First-principles data

With r²SCAN with HSE06 band edges, we obtain for crystalline Pt3Ta on top of HfO2, with 4.5 O/nm² at the interface (remark: a learned potential made the glass; doubtful) a hole barrier of 2.495 eV.
With r²SCAN+rVV10, we obtain for a tetragonal AgInSe2(110)/tetragonal InGaAs2(112) [zincblende (110)] junction, fit 2 a work of separation of 1.15 J/m², a shortest distance across of 2.45 Å and an interface dipole of 0.26 eV.
Calculations on a trigonal Ni2In3(01-11)/rock-salt NdS(100) junction with r²SCAN+rVV10 yield a work of separation of 1.17 J/m², a shortest distance across of 2.72 Å and a contact potential of 2.00 eV.
Calculations on a tetragonal Ga2AsP(100) [zincblende (110)]/monoclinic In6S7(100) junction with r²SCAN+rVV10 yield a work of separation of 0.91 J/m², a shortest distance across of 2.32 Å and an interface dipole of -0.28 eV.